Compound, Space group, Method, Logarithmic volume derivative of the magnetic moment, Modulus of hydrostatic compression [GPa]
Ni9PdPt2, P4/mmm, DFT-r2SCAN, 0.69, 217
TiFeAl2, F-43m, DFT-r2SCAN, 4.16, 110
YFe2SiC, Cmcm, DFT-r2SCAN, 1.67, 141
Sr3Fe2WO9, C2/m, r2SCAN+U, 0.08, 161
LaRuBN, P4/nmm, DFT-r2SCAN, 7.62, 178
Mn3CAs, Cmcm, DFT-r2SCAN, 1.11, 92.3
Sc8Ga2Bi, C2/m, DFT-r2SCAN, 0.67, 65.9
ZrCoIrGa, F-43m, DFT-r2SCAN, 1.08, 187